DFT results

At the transition-state theory on RPBE level, a single Sn adatom at an A step (with a square microfacet) of Ni(111) (remark: the same calculation in r2SCAN+rVV10 missed its lab check on barriers; only a scale, as the barrier is under 3 kT) shows a rate per path of hopping on the terrace (25 °C) of 1.1e+11 s⁻¹, a rate per path of hopping on the terrace (100 °C) of 1.7e+11 s⁻¹, a rate per path of hopping on the terrace (250 °C) of 3e+11 s⁻¹ and a rate per path of hopping on the terrace (400 °C) of 4e+11 s⁻¹.

According to r2SCAN-D4//ωB97X-D3(BJ), the gas-phase dissociative ionization e⁻ + Co(CO)(NO)(py) → Co(NO)(py)⁺ (rearranged) + CO + 2 e⁻ (py: pyridine) (remark: not checked against measurements; a ground state's spin is unsure) has a thermochemical threshold energy at 0 K of 7.75 eV.